{"compound": "amorphous SiO2 with 4.1 OH/nm²", "system": "(ethylcyclopentadienyl)(pyrrolyl)ruthenium adsorbed on a full inhibitor layer of (dimethylamino)trimethylsilane (bound by SiMe3(NMe2) + H* → SiC3H9* + C2H7N; 2.8 per nm²), 1.45 nm² of surface per supercell", "method": "transition-state theory on optB88-vdW//r2SCAN+rVV10", "remark": "not checked against measurements; one patch of a glass that a learned potential made; the slab has a lower form; with estimated vibrations", "log10(k_des/s⁻¹) for molecular desorption at 150 °C": 9.1, "log10(k_des/s⁻¹) for molecular desorption at 250 °C": 10.8, "log10(k_des/s⁻¹) for molecular desorption at 350 °C": 12.0}
{"compound": "bare Cu(111)", "system": "reaction TiBr4 → TiBr3* + Br* at a full inhibitor layer of butanethiol (bound by BuSH → C4H9S* + ½ H2; 6.1 per nm²), 1.48 nm² cell", "method": "r2SCAN+rVV10", "remark": "an inhibitor lifts off the surface, over an unknown barrier; includes a rearrangement of the surface; the inhibitors move aside, over an unknown barrier", "reacting Ti–Br bond distance at the saddle point [Å]": 3.12, "reacting Br–Cu bond distance at the saddle point [Å]": 2.88}
{"compound": "amorphous HfO2 with 6.7 OH/nm²", "system": "reaction Hf(NMe2)4 → HfC8H24N4(H)* (in which the surface's O-H bond parts, with what it took from the surface in brackets; Hf(NMe2)4 = tetrakis(dimethylamido)hafnium) at a full inhibitor layer of (dimethylamino)dimethyl(3,3,3-trifluoropropyl)silane (bound by SiMe2(C2H4CF3)(NMe2) + H* → SiC5H10F3* + C2H7N; 1.7 per nm²), less one molecule per cell,, 1.19 nm² surface unit cell, gas-phase pressure of 10 Pa", "method": "transition-state theory on rev-vdW-DF2//r2SCAN+rVV10", "remark": "not checked against measurements; one patch of a glass that a learned potential made; with estimated vibrations", "log k (base 10, k in s⁻¹) for the surface reaction from the adsorbed state at 250 °C": 9.1}
{"compound": "bare TiN(100)", "system": "tricarbonyl(trimethylenemethane)ruthenium adsorbed on a full inhibitor layer of isopropanol (bound by iPrOH → C3H7O* + ½ H2; 5.0 per nm²), less one molecule per cell,, 1.78 nm² cell", "method": "transition-state theory on r2SCAN+rVV10", "remark": "not checked against measurements; its electronic state is in doubt; with estimated vibrations", "log10(k_des/s⁻¹) for molecular desorption at 150 °C": 12.0}
{"compound": "clean tungsten (110) surface", "system": "reaction Hf(NMe2)4 → C8H23HfN4* + H* (by C-H scission; Hf(NMe2)4 = tetrakis(dimethylamido)hafnium) at a full inhibitor layer of (dimethylamino)dimethyl(3,3,3-trifluoropropyl)silane (bound by SiMe2(C2H4CF3)(NMe2) → SiC6H13NF3* + CH3*; 1.3 per nm²), 1.48 nm² of surface per supercell", "method": "r2SCAN+rVV10", "remark": "not checked against measurements; the inhibitors move aside, over an unknown barrier", "ΔE, separated reactants → adsorbed products [eV]": -1.25}
{"compound": "bare Ru(0001)", "system": "reaction C2H5S* + H2 → C2H6S + H* at a full inhibitor layer of diethyl sulfide (bound by Et2S → C2H5S* + C2H5*; 2.5 per nm²), 1.57 nm² cell", "method": "rev-vdW-DF2//r2SCAN+rVV10", "remark": "r2SCAN+rVV10 missed its lab check on layers' densities and losses; a bond of the adsorbed molecule is much longer than in the gas; the reference surface relaxed to a lower form", "E_a from the adsorbed state [eV]": 1.27}
{"compound": "amorphous Si3N4 with 4.3 NH2 and 4.3 NH per nm²", "system": "reaction C4H11O3Si* + H2O → Si(nBu)(OH)3 + OH* at a full inhibitor layer of butyltrihydroxysilane (bound by Si(nBu)(OH)3 + NH2* → SiC4H11O3* + NH3; 3.4 per nm²), 1.16 nm² cell, gas at 10 Pa", "method": "transition-state theory on HSE06-D3(BJ)//r2SCAN+rVV10", "remark": "r2SCAN+rVV10 missed its lab check on layers' densities and losses; its edge-sharing tetrahedra may be unusually reactive; one patch of a glass that a learned potential made; the slab has a lower form", "log10 of the net rate per site in s⁻¹ at 150 °C, for this reaction in the absence of competing ones": -17.3, "log10 of the net rate per site in s⁻¹ at 250 °C, for this reaction in the absence of competing ones": -14.0, "log10 of the net rate per site in s⁻¹ at 350 °C, for this reaction in the absence of competing ones": -11.8, "log10 of the net rate per site in s⁻¹ at 450 °C, for this reaction in the absence of competing ones": -10.2}
{"compound": "amorphous Al2O3 with 7.2 OH per nm²", "system": "reaction O-[C3H9Si]* + InCp → O-In* + [C3H9Si]C5H5 (InCp = (cyclopentadienyl)indium) at a full inhibitor layer of (dimethylamino)trimethylsilane (bound by SiMe3(NMe2) + H* → SiC3H9* + C2H7N; 2.7 per nm²), less one molecule per cell,, 1.11 nm² cell, gas at 10 Pa", "method": "transition-state theory on HSE06-D3(BJ)//r2SCAN+rVV10", "remark": "not checked against measurements; one patch of a glass that a learned potential made; the slab has a lower form; with estimated vibrations", "log10 of the net rate per site in s⁻¹ at 150 °C, for this reaction in the absence of competing ones": -17.7, "log10 of the net rate per site in s⁻¹ at 250 °C, for this reaction in the absence of competing ones": -14.3, "log10 of the net rate per site in s⁻¹ at 350 °C, for this reaction in the absence of competing ones": -11.9}
{"compound": "distorted cubic TaN(100), bare", "system": "HfCl4 adsorbed on a full inhibitor layer of bis(dimethylamino)dimethylsilane (bound by SiMe2(NMe2)2 → SiC4H12N* + C2H6N*; 1.3 per nm²), 1.54 nm² of surface per supercell", "method": "r2SCAN+rVV10", "remark": "its electronic state is in doubt; the ideal slab's distortion is peculiar to this cell", "d(Cl_ads–Ta_surf), shortest [Å]": 2.62, "d(Hf_ads–N_surf), shortest [Å]": 2.10, "height of the precursor's Hf relative to the undisturbed layer's topmost non-H atom [Å]": -0.7, "Q_Bader(adsorbate) [e]": -0.31}